Computed values

crystal & case & method & remark & electric quadrupole coupling constant C_Q of the ²H nucleus [MHz] & EFG asymmetry parameter η \\
\hline
am-InGaZnO$_4$ & H atom (neighbours Ga at 1.59 Å (which has 3 O), Zn at 2.18 Å (4 O); nearest O at 2.60 and 2.64 Å) at an O vacancy holding two H (charge 0; as two H on metals; the missing O was bonded to 1 In, 1 Ga and 1 Zn; nearest metals Ga at 1.9 Å, Zn at 2.3 Å, In at 2.5 Å, Ga at 2.8 Å and Ga at 3.1 Å) & HSE06 on r2SCAN geometries & such values missed their lab check, which had only other elements; a learned potential made the glass; includes a lasting rearrangement of the glass & 0.069 & 0.17 \\